When Sc4CO (Imma, no. 74) is calculated with DFT-r2SCAN, the absorptive part of the interband relative permittivity at 3 eV is 6.7 and the absorptive part of the interband relative permittivity at 5 eV is 6.5.
When BaNi2In (P6_3/mmc, no. 194) is calculated with DFT-r2SCAN, the absorptive part of the interband relative permittivity at 0.5 eV is 39, the absorptive part of the interband relative permittivity at 0.75 eV is 16, the absorptive part of the interband relative permittivity at 1 eV is 10, the absorptive part of the interband relative permittivity at 1.25 eV is 12, the absorptive part of the interband relative permittivity at 1.5 eV is 16 and the absorptive part of the interband relative permittivity at 2 eV is 12.
When BaRhCuZn (R3m, no. 160) is calculated with DFT-r2SCAN, the absorptive part of the interband relative permittivity at 0.5 eV is 41, the absorptive part of the interband relative permittivity at 0.75 eV is 26, the absorptive part of the interband relative permittivity at 1 eV is 17, the absorptive part of the interband relative permittivity at 1.25 eV is 16, the absorptive part of the interband relative permittivity at 1.5 eV is 15 and the absorptive part of the interband relative permittivity at 2 eV is 15.
We ran DFT-r2SCAN on Ca2Pd4AuSb3 (P-4m2) and found that its absorptive part of the interband relative permittivity at 0.5 eV is 54, its absorptive part of the interband relative permittivity at 0.75 eV is 31, its absorptive part of the interband relative permittivity at 1 eV is 25, its absorptive part of the interband relative permittivity at 1.25 eV is 18, its absorptive part of the interband relative permittivity at 1.5 eV is 18 and its absorptive part of the interband relative permittivity at 2 eV is 9.2.
We ran DFT-r2SCAN on ScTi5Ir6 (Immm) and found that its absorptive part of the interband relative permittivity at 3 eV is 23 and its absorptive part of the interband relative permittivity at 5 eV is 14.
When CaLa2Ag2Al7 (R-3m, no. 166) is calculated with DFT-r2SCAN, the absorptive part of the interband relative permittivity at 0.5 eV is 42, the absorptive part of the interband relative permittivity at 0.75 eV is 39, the absorptive part of the interband relative permittivity at 1 eV is 34, the absorptive part of the interband relative permittivity at 1.25 eV is 35, the absorptive part of the interband relative permittivity at 1.5 eV is 36 and the absorptive part of the interband relative permittivity at 2 eV is 29.
We ran DFT-r2SCAN on NbAlB (Cmcm, no. 63) and found that its absorptive part of the interband relative permittivity at 0.5 eV is 23, its absorptive part of the interband relative permittivity at 0.75 eV is 18, its absorptive part of the interband relative permittivity at 1 eV is 13, its absorptive part of the interband relative permittivity at 1.25 eV is 9.6, its absorptive part of the interband relative permittivity at 1.5 eV is 10 and its absorptive part of the interband relative permittivity at 2 eV is 13.
When TbPt2Si (Pnma) is calculated with DFT-r2SCAN, the absorptive part of the interband relative permittivity at 3 eV is 13 and the absorptive part of the interband relative permittivity at 5 eV is 8.4.
We ran DFT-r2SCAN on Ni2Cu2Zn7 (Imm2, no. 44) and found that its absorptive part of the interband relative permittivity at 3 eV is 12 and its absorptive part of the interband relative permittivity at 5 eV is 6.4.
When ordered MgIn4.5Ga0.5 (P4/mmm, no. 123) is calculated with DFT-r2SCAN, the absorptive part of the interband relative permittivity at 3 eV is 4.1 and the absorptive part of the interband relative permittivity at 5 eV is 0.93.
We ran DFT-r2SCAN on Ni8Zn (I4/mmm, no. 139) and found that its absorptive part of the interband relative permittivity at 0.5 eV is 80, its absorptive part of the interband relative permittivity at 0.75 eV is 44, its absorptive part of the interband relative permittivity at 1 eV is 41, its absorptive part of the interband relative permittivity at 1.25 eV is 35, its absorptive part of the interband relative permittivity at 1.5 eV is 25 and its absorptive part of the interband relative permittivity at 2 eV is 20.
We ran DFT-r2SCAN on KMo3S3 (P6_3/m, no. 176) and found that its absorptive part of the interband relative permittivity at 0.5 eV is 0.00, its absorptive part of the interband relative permittivity at 0.75 eV is 0.00, its absorptive part of the interband relative permittivity at 1 eV is 0.00, its absorptive part of the interband relative permittivity at 1.25 eV is 0.03, its absorptive part of the interband relative permittivity at 1.5 eV is 1.2 and its absorptive part of the interband relative permittivity at 2 eV is 3.2.
We ran DFT-r2SCAN on YRh2Ge (I4/mmm) and found that its absorptive part of the interband relative permittivity at 3 eV is 17 and its absorptive part of the interband relative permittivity at 5 eV is 10.
When V2CSb (P6_3/mmc, no. 194) is calculated with DFT-r2SCAN, the absorptive part of the interband relative permittivity at 3 eV is 13 and the absorptive part of the interband relative permittivity at 5 eV is 14.
We ran r2SCAN+rVV10 on Y2Bi (P4/nmm, no. 129) and found that its absorptive part of the interband relative permittivity at 3 eV is 12 and its absorptive part of the interband relative permittivity at 5 eV is 8.4.
When LaRu2Ga3 (Cmcm, no. 63) is calculated with DFT-r2SCAN, the absorptive part of the interband relative permittivity at 3 eV is 9.1 and the absorptive part of the interband relative permittivity at 5 eV is 8.9.
We ran DFT-r2SCAN on Y2Mg3Au9 (C222) and found that its absorptive part of the interband relative permittivity at 3 eV is 10 and its absorptive part of the interband relative permittivity at 5 eV is 5.6.
When AgAu4Zn5 (P4/mmm, no. 123) is calculated with DFT-r2SCAN, the absorptive part of the interband relative permittivity at 3 eV is 10 and the absorptive part of the interband relative permittivity at 5 eV is 3.3.
When Mg2Cu9In (R-3m) is calculated with DFT-r2SCAN, the absorptive part of the interband relative permittivity at 3 eV is 8.2 and the absorptive part of the interband relative permittivity at 5 eV is 4.8.
When AgZn5Al (C2/c, no. 15) is calculated with DFT-r2SCAN, the absorptive part of the interband relative permittivity at 0.5 eV is 79, the absorptive part of the interband relative permittivity at 0.75 eV is 57, the absorptive part of the interband relative permittivity at 1 eV is 50, the absorptive part of the interband relative permittivity at 1.25 eV is 51, the absorptive part of the interband relative permittivity at 1.5 eV is 48 and the absorptive part of the interband relative permittivity at 2 eV is 40.
When MoSb2S (C2/m, no. 12) is calculated with DFT-r2SCAN, the absorptive part of the interband relative permittivity at 0.5 eV is 12, the absorptive part of the interband relative permittivity at 0.75 eV is 21, the absorptive part of the interband relative permittivity at 1 eV is 11, the absorptive part of the interband relative permittivity at 1.25 eV is 9.3, the absorptive part of the interband relative permittivity at 1.5 eV is 10 and the absorptive part of the interband relative permittivity at 2 eV is 16.
We ran DFT-r2SCAN on Sr2Pt6SnSi (C2/m, no. 12) and found that its absorptive part of the interband relative permittivity at 3 eV is 13 and its absorptive part of the interband relative permittivity at 5 eV is 4.5.
We ran DFT-r2SCAN on TiRuRhSb (I-4m2, no. 119) and found that its absorptive part of the interband relative permittivity at 3 eV is 27 and its absorptive part of the interband relative permittivity at 5 eV is 8.6.
We ran DFT-r2SCAN on AuZnAl4 (P4/mmm) and found that its absorptive part of the interband relative permittivity at 3 eV is 28 and its absorptive part of the interband relative permittivity at 5 eV is 5.5.